low-density a-InGaZnO4 model with ρ = 5.53 g·cm⁻³, O atom (bonded to 2 Ga and 1 Zn; 3.77 Å from the defect) at interstitial H (charge +1; as a hydroxyl; nearest metals Zn at 2.5 Å, In at 2.6 Å, Zn at 2.6 Å, Ga at 2.7 Å and Zn at 2.9 Å) by DFT (r2SCAN) (remark: such values missed their lab check; a learned potential made the glass; the structure isn't a minimum in HSE06; includes a lasting rearrangement of the glass) → ¹⁷O quadrupolar coupling constant C_Q 6.24 MHz, asymmetry η_Q of the quadrupole coupling tensor 0.30